With r2SCAN, we obtain for SrRhCuSb2 (P4/nmm) a wavelength (dip in reflectance) of 510 nm and a reflectance (dip in reflectance) of 25 %.
Calculations on YClF2 (Cmcm) with r2SCAN shifted to the HSE06 gap yield a refractive index at 589 nm (along a) of 1.75, a refractive index at 589 nm (along b) of 1.80 and a refractive index at 589 nm (along c) of 1.69.
With r2SCAN+rVV10, we obtain for Ba$_4$GeAs$_4$ (#218) a gap slope with pressure of -13.9 meV/GPa, a computed gap slope with log volume of 0.57 eV, a computed least direct gap slope with log volume of 0.71 eV and a hydrostatic bulk modulus of 41.0 GPa.
Calculations on CsNaRuCl$_6$ (#5) with r2SCAN+rVV10 yield a formation energy of -1.43 eV/atom.
Calculations on Rb2TlGa3F12 (R-3m) with r2SCAN yield a hole mass (in the ab plane) of 5.9 m_e and a hole mass (along c) of 26 m_e.
With r2SCAN, we obtain for Cu$_3$TaSe$_3$S (#160) a mean Bader charge (Cu) of 0.39 e, a mean Bader charge (Ta) of 1.72 e, a mean Bader charge (Se) of -0.68 e and a mean Bader charge (S) of -0.84 e.
With r2SCAN+U+rVV10, we obtain for V$_2$O$_3$(OH)$_2$ (#12) a gap slope with pressure of -22.5 meV/GPa, a computed gap slope with log volume of 1.48 eV, a computed least direct gap slope with log volume of 1.07 eV, a log moment slope with log volume of 0.16 and a hydrostatic bulk modulus of 65.6 GPa.
Calculations on Ag$_3$Ga$_8$ (#221) with r2SCAN yield an electrons per atom (filled shells, Ag 4d) of 9.6, a band centre from the Fermi level (filled shells, Ag 4d) of -5.77 eV, an electrons per atom (filled shells, Ga 4s) of 1.2, a band centre from the Fermi level (filled shells, Ga 4s) of -6.21 eV, an electrons per atom (filled shells, Ga 4p) of 2.0 and a band centre from the Fermi level (filled shells, Ga 4p) of -3.55 eV.
Calculations on ZrAl$_2$ (#194) with r2SCAN yield an electrons per atom (filled shells, Zr 4d) of 3.2, a band centre from the Fermi level (filled shells, Zr 4d) of -1.72 eV, an electrons per atom (filled shells, Al 3p) of 2.3 and a band centre from the Fermi level (filled shells, Al 3p) of -3.72 eV.
Calculations on KMn(CO$_3$)F (#188) with GW (G0W0@r2SCAN) yield a computed least direct gap of 6.12 eV, a computed band gap with spin-orbit coupling of 6.04 eV, a quasiparticle weight at valence top of 0.77 and a quasiparticle weight at conduction bottom of 0.87.
With r2SCAN, we obtain for CsHPO3F (P-1) a mean Bader basin volume (Cs) of 36.0 Å³, a mean Bader basin volume (H) of 1.2 Å³, a mean Bader basin volume (P) of 3.0 Å³, a mean Bader basin volume (O) of 18.8 Å³ and a mean Bader basin volume (F) of 17.4 Å³.
With r2SCAN, we obtain for CaPd$_4$Si$_4$ (#137) a nearest neighbours (Si–Si) of 2.34 Å, a nearest neighbours (Pd–Si) of 2.45 Å and a nearest neighbours (Ca–Si) of 3.27 Å.